Computed values

With r2SCAN+rVV10 with HSE06 band edges, we obtain for tetragonal HfO2(100)/cubic PbS(110) a valence band offset Ev(HfO2) − Ev(PbS) of -2.64 eV and a conduction band offset Ec(HfO2) − Ec(PbS) of 3.23 eV. Calculations on R-3m Sr2NBr(10-14) on F-43m InP(110) with r2SCAN+rVV10 with HSE06 band edges yield a valence band offset Ev(Sr2NBr) − Ev(InP) of -0.227 eV and a conduction band offset Ec(Sr2NBr) − Ec(InP) of 1.27 eV.